At the rev-vdW-DF2 level, Co7 Pt2 Y3 (space group R3̄m, no. 166) (remark: doubtful: it includes the strain energy of another functional's geometry) shows a formation energy of -0.34 eV per atom. At the DFT-r2SCAN level, Cd1 O2 S2 Sr2 Zn1 (space group P3m1, no. 156) shows a formation energy of -1.99 eV per atom.